InAlSb₂ [I4̄2d, tetragonal]; the RPA on the rivals' mixture (on r2SCAN's orbitals); energy above the mixture of competing phases (RPA): 0.0 meV per atom
RbB₆ [Pm3̄m, cubic]; the RPA on the rivals' mixture (on r2SCAN's orbitals); energy above the mixture of competing phases (RPA): 8 meV per atom
Ti₂Nb₃B₆ [Cmmm, orthorhombic]; the RPA on the rivals' mixture (on r2SCAN's orbitals); energy above the mixture of competing phases (RPA): 19 meV per atom
GaGeO₃ [P3̄1m, trigonal]; the RPA on the rivals' mixture (on r2SCAN's orbitals); energy above the mixture of competing phases (RPA): 55 meV per atom